vdW-DF2 predicts that GeC in Imm2, No. 44 (in the unit cell of SiC) has a density of states within about 0.2 eV of the Fermi energy of 0.166 states/eV per atom. PBEsol gives Ba2CoNiSb2 in P-6m2, No. 187 a density of states within about 0.2 eV of the Fermi energy of 1.087 states/eV per atom, an electron spin polarization in an energy window around EF of -40.75 %, a modulus of rigidity (Hill average) of 23.35 GPa, a Young's modulus (Voigt–Reuss–Hill average) of 61.49 GPa, an elastic stiffness c11 of 94.17 GPa and an elastic stiffness c12 of 58.88 GPa. LDA (VWN) gives Fe5Ge in P4/mmm, No. 123 a density of states within about 0.2 eV of the Fermi energy of 0.899 states/eV per atom, an electron spin polarization in an energy window around EF of -34.32 % and a maximum atom-resolved spin moment of 2.507 Bohr magnetons. MS-B86bl predicts that PdPtNiTe6 in P312, No. 149 has a density of states within about 0.2 eV of the Fermi energy of 0.444 states/eV per atom. vdW-DF-C09 predicts that K2HfTaO6 in P4/mmm, No. 123 has a density of states within about 0.2 eV of the Fermi energy of 0.521 states/eV per atom. TPSS gives Hf2Ti2BiSb in I4mm, No. 107 a density of states within about 0.2 eV of the Fermi energy of 0.631 states/eV per atom. r²SCAN predicts that Mg2CdTe3 in I4/mmm, No. 139 has a density of states within about 0.2 eV of the Fermi energy of 0.084 states/eV per atom. HSE06 predicts that PbHg2SnS4 in Pmmm has a density of states within about 0.2 eV of the Fermi energy of 0.146 states/eV per atom. HSE06 gives Sc2CoSnGe in C2/m, No. 12 a density of states within about 0.2 eV of the Fermi energy of 0.350 states/eV per atom. PBEsol predicts that V4Os3Co in P4/mmm has a density of states within about 0.2 eV of the Fermi energy of 1.165 states/eV per atom, an electron spin polarization in an energy window around EF of -5.89 % and a maximum atom-resolved spin moment of 1.020 Bohr magnetons. r2SCAN+SOC gives Sr2AuSn in Amm2, No. 38 a density of states within about 0.2 eV of the Fermi energy of 0.648 states/eV per atom and an average Fermi velocity of 3.288 10⁵ m/s. PBEsol gives NiAgCu2 in P2/m (+2% biaxial strain in the (100) plane) a density of states within about 0.2 eV of the Fermi energy of 0.501 states/eV per atom, an average Fermi velocity of 5.156 10⁵ m/s, a strain energy per atom of 8.050 meV/atom and an avg. in-plane stress (+ = tension) of 5.178 GPa. vdW-DF-cx gives MgHf2Pt4Zn in R-3m (-1.2% uniaxial strain along [0001]) a density of states within about 0.2 eV of the Fermi energy of 0.482 states/eV per atom. r2SCAN-L gives SrNiGa3 in I4mm, No. 107 a density of states within about 0.2 eV of the Fermi energy of 0.496 states/eV per atom. r²SCAN predicts that Zr6O2N in P-31m, No. 162 has a density of states within about 0.2 eV of the Fermi energy of 0.383 states/eV per atom, a modulus of rigidity (Hill average) of 102.0 GPa, a Young's modulus (Voigt–Reuss–Hill average) of 255.4 GPa, an elastic stiffness c11 of 324.1 GPa, an elastic stiffness c12 of 82.66 GPa and an elastic stiffness c13 of 102.7 GPa. HSE06 predicts that TiTaCo3Ir in R3m, No. 160 has a density of states within about 0.2 eV of the Fermi energy of 0.513 states/eV per atom, an electron spin polarization in an energy window around EF of 19.07 % and a maximum atom-resolved spin moment of 2.025 Bohr magnetons. HSE06 predicts that TaNbCo6 in Pmm2 has a density of states within about 0.2 eV of the Fermi energy of 0.417 states/eV per atom, an electron spin polarization in an energy window around EF of -14.99 % and a maximum atom-resolved spin moment of 1.871 Bohr magnetons. MS0 gives BeSn2ZnTe4 in C2/m, No. 12 ((001)-plane biaxial strain: -3%, cell clamped out of plane) a density of states within about 0.2 eV of the Fermi energy of 0.287 states/eV per atom. r²SCAN predicts that LaY2Co2B2O3 in I4/mmm (+0.5% biaxial strain in the (001) plane) has a density of states within about 0.2 eV of the Fermi energy of 0.289 states/eV per atom, a strain energy per atom of 0.627 meV/atom and an avg. in-plane stress (+ = tension) of 1.682 GPa. PBEsol gives MgLa2 in I4/mmm (at 3 GPa) a density of states within about 0.2 eV of the Fermi energy of 1.074 states/eV per atom and an average Fermi velocity of 3.776 10⁵ m/s. r²SCAN predicts that GaSnBi in I4mm (-0.5% biaxial strain in the (100) plane) has a density of states within about 0.2 eV of the Fermi energy of 0.481 states/eV per atom, an average Fermi velocity of 11.42 10⁵ m/s, a strain energy per atom of 0.319 meV/atom and an avg. in-plane stress (+ = tension) of -0.321 GPa. r²SCAN predicts that Mn5CoNi in R3m, No. 160 has a density of states within about 0.2 eV of the Fermi energy of 1.345 states/eV per atom. LDA predicts that SrMg2Pd in Cmcm has a density of states within about 0.2 eV of the Fermi energy of 0.597 states/eV per atom. r²SCAN predicts that Hf2ScN in P63/mmc, No. 194 (biaxial ε∥ = -1.5%, (10-10) plane) has a density of states within about 0.2 eV of the Fermi energy of 0.816 states/eV per atom and an avg. in-plane stress (+ = tension) of -4.415 GPa. r2SCAN+SOC gives NbAl6 in C2/m (+1.6% uniaxial strain along [001], other dimensions held) a density of states within about 0.2 eV of the Fermi energy of 0.452 states/eV per atom. PBEsol+SOC predicts that LaCuGe in P63/mmc, No. 194 (in the unit cell of YbCuGe) has a density of states within about 0.2 eV of the Fermi energy of 0.573 states/eV per atom. r2SCAN+SOC gives ordered BaMg0.75Zn0.25 in P4/mmm, No. 123 ((001)-plane biaxial strain: +2.4%, cell clamped out of plane) a density of states within about 0.2 eV of the Fermi energy of 0.824 states/eV per atom, a strain energy per atom of 5.445 meV/atom and an avg. in-plane stress (+ = tension) of 0.849 GPa. PBEsol gives Na2Hg2CaBi2 in R-3m (-2% biaxial strain in the (0001) plane) a density of states within about 0.2 eV of the Fermi energy of 0.385 states/eV per atom, a strain energy per atom of 5.005 meV/atom and an avg. in-plane stress (+ = tension) of -1.143 GPa. r²SCAN predicts that PtPdSb4 in P4/mmm, No. 123 has a density of states within about 0.2 eV of the Fermi energy of 0.286 states/eV per atom. r²SCAN predicts that CoPdNi2Si4 in Pm, No. 6 (biaxial ε∥ = +1.5%, (001) plane) has a density of states within about 0.2 eV of the Fermi energy of 0.251 states/eV per atom, a strain energy per atom of 5.142 meV/atom and an avg. in-plane stress (+ = tension) of 4.394 GPa. HSE06 gives HfVAl2N2 in Amm2, No. 38 a density of states within about 0.2 eV of the Fermi energy of 0.420 states/eV per atom. r²SCAN predicts that TiRh4Al5 in P4/mmm (-0.75% biaxial strain in the (001) plane) has a density of states within about 0.2 eV of the Fermi energy of 0.321 states/eV per atom, a strain energy per atom of 1.345 meV/atom and an avg. in-plane stress (+ = tension) of -2.000 GPa.